{"formula": "amorphous Si3N4 with 4.3×10¹⁴ cm⁻² NH2 and 4.3×10¹⁴ cm⁻² NH", "case": "1-octanethiol adsorbed, supercell area 2.33 nm², p_gas = 10 Pa", "xc": "transition-state theory on HSE06-D3(BJ)//r2SCAN+rVV10", "remark": "not checked against measurements; one patch of a glass that a learned potential made; the slab has a lower form", "log10(equilibrium coverage) of the molecularly adsorbed species at 250 °C, as a fraction of sites and with reactions neglected": -4.4}
{"formula": "amorphous SiO2 with 4.1 OH per nm²", "case": "MoO2Cl2 adsorbed on a full inhibitor layer of 2,2,6,6-tetramethyl-3,5-heptanedione (enol) (bound by Hthd + OH* → C11H19O2* + H2O; 1.4 per nm²), 1.45 nm² cell, gas at 10 Pa", "xc": "transition-state theory on rev-vdW-DF2//r2SCAN+rVV10", "remark": "not checked against measurements; one patch of a glass that a learned potential made; the reference layer relaxed to a lower form; the slab has a lower form; with estimated vibrations", "log10(equilibrium coverage) of the molecularly adsorbed species at 400 °C, as a fraction of sites and with reactions neglected": -10.4}
{"formula": "amorphous Al2O3 surface with an OH density of 7.2 nm⁻²", "case": "HfCl4 adsorbed on a full inhibitor layer of butylphosphonic acid (bound by BuPO3H2 + OH* → PC4H10O3* + H2O; 5.4 per nm²), supercell area 1.11 nm², p_gas = 10 Pa", "xc": "transition-state theory on optB88-vdW//r2SCAN+rVV10", "remark": "not checked against measurements; one patch of a glass that a learned potential made; the reference layer relaxed to a lower form; the slab has a lower form; with estimated vibrations", "log10(equilibrium coverage) of the molecularly adsorbed species at 250 °C, as a fraction of sites and with reactions neglected": -8.1}
{"formula": "bare Ru(0001)", "case": "methoxo(methyl)bis(methylcyclopentadienyl)hafnium adsorbed on a full inhibitor layer of aniline (bound by aniline → C6H6N* + ½ H2; 1.9 per nm²), 1.57 nm² cell, gas at 10 Pa", "xc": "transition-state theory on rev-vdW-DF2//r2SCAN+rVV10", "remark": "not checked against measurements; with estimated vibrations", "log10(equilibrium coverage) of the molecularly adsorbed species at 250 °C, as a fraction of sites and with reactions neglected": -7.1}
{"formula": "clean W(110)", "case": "butylsilane adsorbed, supercell area 1.13 nm², p_gas = 10 Pa", "xc": "transition-state theory on optB88-vdW//r2SCAN+rVV10", "remark": "not checked against measurements", "log10(equilibrium coverage) of the molecularly adsorbed species at 250 °C, as a fraction of sites and with reactions neglected": 0.0}
{"formula": "Cl-passivated Si(100)-2×1 with each dimer atom bonded to one Cl", "case": "MoO2Cl2 adsorbed, supercell area 1.18 nm², p_gas = 10 Pa", "xc": "transition-state theory on r2SCAN+rVV10", "remark": "not checked against measurements", "log10(equilibrium coverage) of the molecularly adsorbed species at 250 °C, as a fraction of sites and with reactions neglected": -10.1}
{"formula": "pristine TiN(100)", "case": "bis(cyclopentadienyl)ruthenium adsorbed on a full inhibitor layer of aniline (bound by aniline → C6H6N* + ½ H2; 4.5 per nm²), supercell area 1.78 nm², p_gas = 10 Pa", "xc": "transition-state theory on r2SCAN+rVV10", "remark": "not checked against measurements; its electronic state is in doubt; with estimated vibrations", "log10(equilibrium coverage) of the molecularly adsorbed species at 250 °C, as a fraction of sites and with reactions neglected": -7.8}
{"formula": "clean Mo(110)", "case": "bis(diethylamino)silane adsorbed on a full inhibitor layer of aniline (bound by aniline → C6H6N* + ½ H2; 2.6 per nm²), less one molecule per cell,, supercell area 1.54 nm², p_gas = 10 Pa", "xc": "transition-state theory on optB88-vdW//r2SCAN+rVV10", "remark": "not checked against measurements; with estimated vibrations", "log10(equilibrium coverage) of the molecularly adsorbed species at 250 °C, as a fraction of sites and with reactions neglected": 0.0}
{"formula": "amorphous HfO2 surface with an OH density of 6.7 nm⁻²", "case": "dimethylbis(methylcyclopentadienyl)hafnium adsorbed on a full inhibitor layer of (dimethylamino)trimethylsilane (bound by SiMe3(NMe2) + H* → SiC3H9* + C2H7N; 2.5 per nm²), supercell area 1.19 nm², p_gas = 10 Pa", "xc": "transition-state theory on ωB97M-V//r2SCAN+rVV10", "remark": "not checked against measurements; one patch of a glass that a learned potential made; with estimated vibrations", "log10(equilibrium coverage) of the molecularly adsorbed species at 250 °C, as a fraction of sites and with reactions neglected": -6.8}
{"formula": "m-ZrO2(-111) hydroxylated with 4.5 bridging OH nm⁻²", "case": "tetrakis(dimethylamido)zirconium adsorbed on a full inhibitor layer of acetic acid (bound by AcOH + OH* → C2H3O2* + H2O; 4.5 per nm²), less one molecule per cell,, supercell area 1.33 nm², p_gas = 10 Pa", "xc": "transition-state theory on r2SCAN+rVV10", "remark": "not checked against measurements; with estimated vibrations", "log10(equilibrium coverage) of the molecularly adsorbed species at 250 °C, as a fraction of sites and with reactions neglected": -7.7}
{"formula": "clean TiSi2(001) with the C54 structure", "case": "MoCl5 adsorbed on a full inhibitor layer of aniline (bound by aniline → C6H6N* + H*; 4.5 per nm²), supercell area 1.57 nm², p_gas = 10 Pa", "xc": "transition-state theory on r2SCAN+rVV10", "remark": "not checked against measurements; the adsorbed precursor is ionized, so this holds only at about one per cell; the slab has a lower form; with estimated vibrations", "log10(equilibrium coverage) of the molecularly adsorbed species at 400 °C, as a fraction of sites and with reactions neglected": -7.0}
{"formula": "OH-terminated wz-CoO(0001), 5.7 bridge-bonded OH per nm², a model for cobalt's native oxide", "case": "tetrakis(dimethylamido)hafnium adsorbed on a full inhibitor layer of acetic acid (bound by AcOH + OH* → C2H3O2* + H2O; 5.7 per nm²), less one molecule per cell,, supercell area 1.40 nm², p_gas = 10 Pa", "xc": "transition-state theory on HSE06-D3(BJ)//r2SCAN+rVV10", "remark": "not checked against measurements; with estimated vibrations", "log10(equilibrium coverage) of the molecularly adsorbed species at 250 °C, as a fraction of sites and with reactions neglected": -8.0}